First-principles data

α-Al2O3 [R-3c], N on O's site next to interstitial Cu, charge +1, C1 symmetry
functional: HSE06 at r2SCAN's lattice
mean N–Al distance over 2 neighbors of the defect N atom in a 80-site cell with one k-point: 1.900 Å

4-atom Cu cluster on the clean buckled-dimer Ge(100)-p(2×2) surface, lowest form found, unreacted with the surface
functional: r2SCAN+rVV10
remark: this method missed its lab check; an atom lies within the surface; may include a change of the surface itself; includes the cost of raising sunken adatoms to the surface; includes a change of depth between the clusters
reaction energy for cluster(N) → cluster(N−1) + isolated adatom, all adsorbed: 0.09 eV

reaction Al(acac)Cl2* → Al(acac)Cl* + Cl* on Al-terminated NiAl(100), acac: acetylacetonate
functional: r2SCAN+rVV10//rev-vdW-DF2
remark: the same calculation in rev-vdW-DF2 missed its lab check; an adsorbate has partly split
E<sub>TS</sub> − E<sub>IS</sub>, with the adsorbed reactant as initial state: 0.09 eV

bare Si(100) in the buckled-dimer p(2×2) phase, reaction SiH2(NHtBu)2 → SiH2(NHtBu)* + NHtBu* (dissociative adsorption), 1.18 nm² cell
functional: HSE06-D3(BJ)//r2SCAN+rVV10
remark: crowded by its periodic images; its k-points omit Γ, so the gap may be too wide
calculated E<sub>gap</sub> (thin slab, incl. surface states, TS): 0.94 eV

amorphous In-Ga-O with In:Ga = 3:1, In atom (bonded to 6 O; 2.73 Å from the defect) at interstitial H (charge +1; as a hydroxyl; nearest metals Ga at 2.2 Å, In at 2.6 Å, In at 2.6 Å, In at 2.7 Å and In at 2.7 Å)
functional: LAK on r2SCAN geometries
remark: such values missed their lab check, which had only other elements; a learned potential made the glass
quadrupole coupling constant C_Q of ¹¹⁵In: -148 MHz

As in place of one Ni atom 1.7 Å below the ferromagnetic Ni(100) surface
functional: BEEF-vdW on rescaled rev-vdW-DF2 geometries
remark: the same calculation in rev-vdW-DF2 missed its lab check on pure metals
incorporation energy of As in place of Ni (As supplied by gaseous AsH<sub>3</sub> minus 3/2 H<sub>2</sub>, removed atom added to the ferromagnetic Ni crystal): -1.06 eV
ΔE<sub>seg</sub> (this site minus the equivalent site at 5.2 Å depth): 0.12 eV

diamond (carbon), Ca<sub>C</sub> center, charge +2, 2 unpaired electrons, no free-carrier scattering
functional: HSE06 (partly with r2SCAN force constants) + T-matrix and Boltzmann transport
remark: the same calculation in r2SCAN missed its lab check on dopants that give free carriers; leaves out scattering by the defect's spin or reorientation; may not be converged in the phonon mesh; rough, as it's largely extrapolated to long waves; rough, as its spin state depends on the k-points
lattice thermal conductivity at 300 K for a defect concentration of 1 × 10²¹ cm⁻³: 121 W/(m·K)

a shorted capacitor of polar (Pca21) ZrO2 (001) between Si-ended CoSi2(001) electrodes, 8 cation planes thick, fluorite-type CoSi2 strained to fit the film, abrupt single-domain model, polarization counted from cubic fluorite
functional: PBEsol on r2SCAN+rVV10 geometries
remark: the same calculation in r2SCAN+rVV10 missed its lab check; includes any change in the interface's bonding
electron barrier with polarization pointing away from the electrode minus that with it pointing toward the electrode: -0.07 eV